Calculated properties

We ran PBEsol on YbPt5 in Cm (-1% biaxial strain in the (001) plane) (remark: doubtful) and found that its energy relative to the unstrained cell is 3.661 meV/atom. We ran MACE-MPA-0 (machine-learned potential) on FeCu$_2$ in No. 11 (shear strain of +4.5% between the [100] and [010] directions) (remark: not the ground state) and found that its energy relative to the unstrained cell is 6.786 meV/atom and its shear stress is 4.019 GPa. We ran HSE06 on LaAlS3 in R-3c (-3% uniaxial strain along [1-100]) and found that its energy relative to the unstrained cell is 3.540 meV/atom and its uniaxial stress, positive in tension is -2.278 GPa. We ran r2SCAN+D3(BJ) on β-lead(II) oxide (-0.8% [001] uniaxial strain) and found that its energy relative to the unstrained cell is 0.370 meV/atom and its uniaxial stress, positive in tension is -0.708 GPa. When wolframite-type gallium tantalate (+3% isotropic strain within the (001) plane) is calculated with PBEsol, the energy relative to the unstrained cell is 19.62 meV/atom and the mean in-plane stress, positive in tension is 9.304 GPa. When Ta2W4Mo in R-3m (+2.4% uniaxial strain along [0001]) is calculated with EAM (force field), the energy relative to the unstrained cell is 8.883 meV/atom and the uniaxial stress, positive in tension is 7.119 GPa. When 87R-silicon carbide in No. 160 (+0.8% isotropic strain within the (0001) plane) is calculated with r2SCAN, the energy relative to the unstrained cell is 2.525 meV/atom and the mean in-plane stress, positive in tension is 4.823 GPa. When Hf$_2$Ge in No. 140 ([001] axis strained by +1.5%, remaining dimensions unchanged) is calculated with MACE-MPA-0 (machine-learned potential), the energy relative to the unstrained cell is 3.015 meV/atom and the uniaxial stress, positive in tension is 3.282 GPa. We ran PET-OMat-S (machine-learned potential) on MnFe2Ni8 in C2/m (+1.2% uniaxial strain along [100]) and found that its energy relative to the unstrained cell is 0.975 meV/atom and its uniaxial stress, positive in tension is 2.304 GPa. When SnGe$_2$SeTe$_2$ in No. 8 (+1.5% [010] uniaxial strain) is calculated with LDA, the energy relative to the unstrained cell is 1.311 meV/atom and the uniaxial stress, positive in tension is 1.073 GPa. We ran MACE-MPA-0 (machine-learned potential) on Gd2CuO4 in I4/mmm (-0.8% uniaxial strain along [100]) and found that its energy relative to the unstrained cell is 0.504 meV/atom and its uniaxial stress, positive in tension is -1.560 GPa. When BaTl$_2$Se$_2$O$_8$ in No. 166 (shear strain of +5.4% between the [0001] and [11$\bar{2}$0] directions) is calculated with r2SCAN, the energy relative to the unstrained cell is 2.198 meV/atom and the shear stress is 0.751 GPa. We ran PET-MAD-S 1.6+D3(BJ) (machine-learned potential) on LaY3Hf4O14 in R-3m (-1.5% biaxial strain in the (0001) plane) and found that its energy relative to the unstrained cell is 7.010 meV/atom and its mean in-plane stress, positive in tension is -5.819 GPa. We ran PBEsol on SrLa2SnO6 in R3 (-1% biaxial strain in the (0001) plane) and found that its energy relative to the unstrained cell is 2.329 meV/atom and its mean in-plane stress, positive in tension is -2.282 GPa. We ran PET-MAD-S 1.6 (machine-learned potential) on LaZnGa3 in I-4m2 (+5.4% shear strain between [100] and [001]) and found that its energy relative to the unstrained cell is 7.602 meV/atom and its shear stress is 2.211 GPa. We ran MACE-MPA-0 (machine-learned potential) on Mg$_2$ZnHgSe$_4$ in No. 8 (+1% [100] uniaxial strain) and found that its energy relative to the unstrained cell is 0.525 meV/atom and its uniaxial stress, positive in tension is 0.620 GPa. When Au$_2$CdGeS$_4$ in No. 31 (+0.8% isotropic strain within the (100) plane) is calculated with PBEsol, the energy relative to the unstrained cell is 0.411 meV/atom and the mean in-plane stress, positive in tension is 0.446 GPa. When AuAg$_8$ in No. 139 (+1.5% biaxial (001) strain at constant perpendicular cell length) is calculated with GFN1-xTB (tight binding), the energy relative to the unstrained cell is 5.823 meV/atom and the mean in-plane stress, positive in tension is 3.086 GPa. We ran PET-MAD-S 1.6+D3(BJ) (machine-learned potential) on MgZnSSe in No. 6 (-0.8% isotropic strain within the (001) plane) and found that its energy relative to the unstrained cell is 1.018 meV/atom and its mean in-plane stress, positive in tension is -0.913 GPa. When Al6AsP5 in Cm (-1% uniaxial strain along [001]) is calculated with GFN1-xTB (tight binding), the energy relative to the unstrained cell is 0.656 meV/atom and the uniaxial stress, positive in tension is -0.982 GPa. We ran PET-OMat-S (machine-learned potential) on Zr$_3$In$_2$Ga in No. 123 ([100] axis strained by -2.25%, remaining dimensions unchanged) and found that its energy relative to the unstrained cell is 5.334 meV/atom and its uniaxial stress, positive in tension is -3.738 GPa. When φ-AgIn$_2$ in No. 140 (+0.5% [110] uniaxial strain) is calculated with PBEsol (remark: doubtful: the k-mesh, or the interpolation on it, may be too coarse), the energy relative to the unstrained cell is -0.016 meV/atom and the uniaxial stress, positive in tension is 0.025 GPa. We ran EAM (force field) on PtPd4Ag3Au in Imm2 (+1.12% shear strain between [001] and [100]) and found that its energy relative to the unstrained cell is 0.383 meV/atom and its shear stress is 0.704 GPa. We ran r2SCAN on Cd$_4$HgTe$_2$Se$_3$ in No. 8 (+3% isotropic strain within the (100) plane) and found that its energy relative to the unstrained cell is 12.14 meV/atom and its mean in-plane stress, positive in tension is 2.110 GPa. When Ge$_2$N$_2$O in No. 44 (+2% biaxial (100) strain at constant perpendicular cell length) is calculated with MACE-MPA-0 (machine-learned potential), the energy relative to the unstrained cell is 5.713 meV/atom and the mean in-plane stress, positive in tension is 3.063 GPa. We ran PBEsol on Na$_2$ZnBr$_4$ in No. 65 (-1% isotropic strain within the (001) plane) and found that its energy relative to the unstrained cell is 0.768 meV/atom and its mean in-plane stress, positive in tension is -0.326 GPa. We ran PBEsol on Ge4STe3 in R3m (+1% biaxial strain in the (0001) plane) and found that its energy relative to the unstrained cell is 0.943 meV/atom and its mean in-plane stress, positive in tension is 0.676 GPa. We ran MACE-MPA-0 (machine-learned potential) on NiPd2Sn4 in Cm (-4.5% biaxial strain in the (010) plane, other dimensions held) and found that its energy relative to the unstrained cell is 61.44 meV/atom and its mean in-plane stress, positive in tension is -12.52 GPa. We ran r2SCAN on Cu$_2$NbVO$_6$ in No. 146 (-3% [0001] uniaxial strain) and found that its energy relative to the unstrained cell is 4.785 meV/atom and its uniaxial stress, positive in tension is -4.493 GPa. We ran PET-OMAD-S (machine-learned potential) on CoNiSi$_2$ in No. 31 (shear strain of +3.6% between the [010] and [001] directions) and found that its energy relative to the unstrained cell is 6.708 meV/atom and its shear stress is 5.134 GPa. We ran PET-OMat-S+D3(BJ) (machine-learned potential) on Ga7AlSe5S3 in P3m1 (+2.25% shear strain between [1-100] and [11-20]) and found that its energy relative to the unstrained cell is 1.348 meV/atom and its shear stress is 0.833 GPa. When Sm$_2$CrMoO$_8$ in No. 119 (+1.5% [001] uniaxial strain) is calculated with MACE-MPA-0 (machine-learned potential), the energy relative to the unstrained cell is 2.180 meV/atom and the uniaxial stress, positive in tension is 3.031 GPa.